{"formula": "Li4CdP2", "sg": "R-3m", "case": "neutral Li vacancy (V_Li) (6-fold site), 28-atom cell", "xc": "HSE03", "remark": "doubtful", "total spin magnetic moment of the cell [μB]": 0.500, "maximum local spin moment [μB]": 0.074}
{"formula": "Cs4RbKSb2", "sg": "P-6m2", "case": "neutral Sb vacancy (next to 8 Cs and 3 Rb), 32-atom cell", "xc": "DFT-PBEsol", "remark": "doubtful: the moment doesn't fit the electron count, so bands are partly filled on this k-mesh", "total spin magnetic moment of the cell [μB]": 0.750, "maximum local spin moment [μB]": 0.009}
{"formula": "clinopyroxene magnesium metagermanate", "sg": "C2/c", "case": "B-on-Ge substitution (B_Ge), 25% B", "xc": "MS0", "total spin magnetic moment of the cell [μB]": 1, "maximum local spin moment [μB]": 0.680}
{"formula": "Mn3Co5Ni2", "sg": "P4/mmm", "case": "Ir-on-Co substitution (Ir_Co) (site 3 of 3), 20% Ir", "xc": "optB88-vdW", "remark": "not the ground state; doubtful", "total spin magnetic moment of the cell [μB]": 8.758, "maximum local spin moment [μB]": 1.873}
{"formula": "silver tetracyanoborate (AgBC4N4)", "sg": "P-43m", "case": "Sc-on-Ag substitution (Sc_Ag), 1 in 4", "xc": "PBEsol+SOC", "total spin magnetic moment of the cell [μB]": 1.999, "maximum local spin moment [μB]": 0.754, "maximum absolute site-resolved orbital moment m_orb [μB]": 0.012}
{"formula": "Mn2CoAl", "sg": "F-43m", "case": "Ag-on-Mn substitution (Ag_Mn) (next to 4 Al and 4 Mn), 6.25% Ag", "xc": "DFT-r2SCAN", "total spin magnetic moment of the cell [μB]": 62, "maximum local spin moment [μB]": 3.694}
{"formula": "HfCl2Br2", "sg": "P2/c", "case": "S-on-Br substitution (S_Br), 1 in 12", "xc": "r²SCAN+D3(BJ)", "total spin magnetic moment of the cell [μB]": 1, "maximum local spin moment [μB]": 0.607}
{"formula": "Cr4InGeC2", "sg": "P-6m2", "case": "Al substituting for Ge, 1 in 4", "xc": "DFT-PBEsol", "remark": "doubtful: the cells may be in different spin or electronic states, so their differences needn't come from the stated change", "total spin magnetic moment of the cell [μB]": 1.666}
{"formula": "orthorhombic dicadmium stannate", "case": "C-on-O substitution (C_O) (5-fold site), 1 in 16", "xc": "PBEsol+D3", "total spin magnetic moment of the cell [μB]": 2.062, "maximum local spin moment [μB]": 0.950}
{"formula": "HgTl2SnI4", "sg": "C2/m", "case": "Mg substituting for Tl, 25% Mg", "xc": "TASK", "remark": "doubtful: the cells may differ in a second way, such as a distortion that only some of them made, so their differences needn't come from the stated change", "total spin magnetic moment of the cell [μB]": 1, "maximum local spin moment [μB]": 0.352}
{"formula": "Hf2ZrS4Se2", "sg": "P-3m1", "case": "neutral Zr interstitial (Zr_i), 36-atom cell", "xc": "rev-vdW-DF2", "remark": "doubtful", "total spin magnetic moment of the cell [μB]": 0.365, "maximum local spin moment [μB]": 0.029}
{"formula": "La2GeI2", "sg": "R-3m", "case": "As-on-Ge substitution (As_Ge), 1 in 7", "xc": "r²SCAN-L", "remark": "doubtful", "total spin magnetic moment of the cell [μB]": 0.353, "maximum local spin moment [μB]": 0.012}